Simulation summary

compound	symmetry	case	method	remark	electron effective mass [m_e]	experiment
ScGdO3	P3m1	-	DFT (PBEsol)	doubtful	2.26	-
KSbS2	C2/c	+1.12% shear strain between [001] and [010]	BLYP	-	0.50	-
Ba$_{2}$ZrSnO$_{6}$	Fm-3m, cubic	shear strain of +1.2% between the [001] and [110] directions	DFT (PBEsol)	doubtful	0.46	-
alpha-PbO2-type GeO$_{2}$	-	-	GLLB-SC	-	0.24	-
ordered Hf$_{0.5}$Zr$_{0.5}$O$_{2}$	P-4m2, tetragonal	shear strain of +1.12% between the [110] and [001] directions	DFT (PBE)	-	0.91	-
CdZrO2Br2	P4mm	on the lattice of PbZrO2Br2	DFT-LDA	-	0.43	-
Mg$_{2}$H$_{2}$SnO$_{5}$	Imm2, orthorhombic	-	TPSS	-	0.47	-
cubic perovskite KTaO$_{3}$	-	-	DFT (PBE)	-	0.41	electron mass = 0.8 m_e (perovskite, density-of-states, Seebeck coefficient)
LuNbO4	P21	-	DFT (PBEsol)	-	2.12	-
Sn2Ge3SiN8	C2	+3.6% biaxial strain in the (001) plane, other dimensions held	PBE+D3	-	0.12	-
Ca$_{2}$ZrSnO$_{6}$	I4/m, tetragonal	-	r2SCAN meta-GGA	-	0.59	-
marcasite-type OsSb$_{2}$	-	-	DFT (PBEsol)	-	0.67	-
CuSbOS	R3m, rhombohedral	-	DFT (PBEsol)	-	0.57	-
ordered W$_{0.5}$Mo$_{0.5}$Te$_{2}$	-	free-standing 2D crystal, biaxial strain ε$_{∥}$ = +0.8%	r2SCAN meta-GGA	-	0.37	-
SrTiO3	R3m	-	r2SCAN meta-GGA	-	0.66	SrTiO3 (phase not stated): electron mass = 4.9 m_e (5.3e+20 carriers per cm³, 4.2 K, density-of-states, all ellipsoids, n-type hydrogen-reduced, magnetic susceptibility)
KYCd$_{2}$Cl$_{8}$	Cm, monoclinic	-	DFT (PBE)	-	0.54	-